First-principles data

Q: What does PW6B95-D3(BJ)//ωB97X-D3(BJ) give for AlH(CH3)2 + CF3 → AlH(CH2)(CH3) + CHF3 (abstraction, gas phase)?
A: The reaction enthalpy at 298 K is -26.8 kJ/mol.

Task: estimate the CCSD(T)//ωB97X-D3(BJ) result for the reaction of RuO(OH)2F2 with H2O to form RuO(OH)3F and HF in the gas phase (remark: the same calculation in ωB97M-V missed its lab check on transition metals' reaction enthalpies).
Answer: reaction enthalpy at 298 K -26.0 kJ/mol

Q: What does PW6B95-D3(BJ)//ωB97X-D3(BJ) give for the gas-phase ligand exchange Ir(EtCp)(CO)2 + AlH3 → IrH(CO)2 + AlH2(EtCp) (remark: not checked against measurements)?
A: The reaction enthalpy at 298 K is 102.8 kJ/mol.

Q: What does r2SCAN+rVV10//PBE0-D3(BJ) give for the gas-phase reaction CF2C(OH)CHC(CF3)OH → CF2CCHC(CF3)O + H2O (remark: not checked against measurements)?
A: The reaction enthalpy at 298 K is 129.9 kJ/mol.

Task: estimate the PBE0-D3(BJ)//ωB97X-D3(BJ) result for the gas-phase silylation Ir(acac)3 + SiH4 → Ir(SiH3)(acac)2 + Hacac (Hacac: acetylacetone (enol), acac: acetylacetonate) (remark: not checked against measurements).
Answer: reaction enthalpy at 298 K -4.0 kJ/mol

Q: What does r2SCAN-D4//ωB97X-D3(BJ) give for the metathesis reaction NbI5 + TiCl4 → NbClI4 + TiCl3I in the gas phase (remark: not checked against measurements)?
A: The reaction enthalpy at 298 K is -2.5 kJ/mol.

Q: What does PW6B95-D3(BJ)//ωB97X-D3(BJ) give for the gas-phase protolysis SiH2Br2 + H2 → SiH3Br + HBr?
A: The reaction enthalpy at 298 K is 77.4 kJ/mol.

Q: What does r2SCAN-D4//ωB97X-D3(BJ) give for vapor-phase SiF2 insertion into a bond of TiI4 producing Ti(SiF2I)I3 (remark: the same calculation in ωB97M-V missed its lab check on transition metals' reaction enthalpies)?
A: The reaction enthalpy at 298 K is -63.7 kJ/mol.

Task: estimate the PBE0-D3(BJ)//ωB97X-D3(BJ) result for the gas-phase protolysis Mo((CH3)3CN)2(N(CH3)2)2 + H2O2 → Mo((CH3)3CN)2(N(CH3)2)(OOH) + HN(CH3)2 (remark: the same calculation in ωB97M-V missed its lab check on transition metals' reaction enthalpies).
Answer: reaction enthalpy at 298 K -30.6 kJ/mol

Task: estimate the r2SCAN-D4//ωB97X-D3(BJ) result for the metathesis reaction CuI + BCl3 → CuCl + BCl2I in the gas phase (remark: not checked against measurements).
Answer: reaction enthalpy at 298 K 70.1 kJ/mol

Q: What does PW6B95-D3(BJ)//ωB97X-D3(BJ) give for the metathesis reaction RuCl4 + Al(C2H5)3 → Ru(C2H5)Cl3 + Al(C2H5)2Cl in the gas phase (remark: not checked against measurements; a ground state's spin is unsure)?
A: The reaction enthalpy at 298 K is -158.8 kJ/mol.

Task: estimate the r2SCAN-D4//ωB97X-D3(BJ) result for the metathesis reaction TaBr5 + SiH2I2 → TaBr4I + SiH2BrI in the gas phase (remark: not checked against measurements).
Answer: reaction enthalpy at 298 K 3.1 kJ/mol

Q: What does PBE0-D3(BJ)//ωB97X-D3(BJ) give for the gas-phase protolysis SiHCl3 + CH3C(O)OH → SiCl3OC(CH3)(O) + H2?
A: The reaction enthalpy at 298 K is -68.8 kJ/mol.

Task: estimate the ωB97M-V//ωB97X-D3(BJ) result for the gas-phase ligand exchange Ir(acac)(CO)2 + GeH4 → IrH(CO)2 + GeH3OC(CH3)(CHC(CH3)(O)) (acac: acetylacetonate) (remark: not checked against measurements).
Answer: reaction enthalpy at 298 K 201.4 kJ/mol, Gibbs energy of reaction at 100 °C and 1 bar 176.9 kJ/mol, Gibbs energy of reaction at 200 °C and 1 bar 169.8 kJ/mol, Gibbs energy of reaction at 300 °C and 1 bar 162.7 kJ/mol and Gibbs energy of reaction at 400 °C and 1 bar 155.4 kJ/mol

Q: What does PBE0-D3(BJ)//ωB97X-D3(BJ) give for the gas-phase ligand transfer Mo(N(CH3)2)4 + SiH2I2 -> Mo(N(CH3)2)3I + SiH2IN(CH3)2 (remark: not checked against measurements)?
A: The reaction enthalpy at 298 K is -65.8 kJ/mol.

Task: estimate the r2SCAN-D4//ωB97X-D3(BJ) result for Al(CH3)2Cl + CF3 → Al(CH2)(CH3)Cl + CHF3 (abstraction, gas phase).
Answer: reaction enthalpy at 298 K -23.6 kJ/mol